With GGA-PBEsol, we obtain for Sn at the Si position in Zr3GeSi (space group C2/m) (1 out of 6) a ΔE_sub of 1.25 eV.
Calculations on the (001) surface of Cr3Rh4 (space group C2/m) (11.6 Å film) with WC (remark: doubtful: it includes the strain energy of another functional's geometry) yield a γ_surf of 2.68 J/m^2.
Calculations on VB2 (space group P-3m1) with OFR2 yield a D(E) averaged from about 0.4 eV below to about 0.4 eV above EF of 0.393 states/eV per atom.
With r2SCAN meta-GGA, we obtain for As at the Au position in delta-AuSn (space group P6_3/mmc) (1 out of 16) a ΔE_sub of 0.98 eV.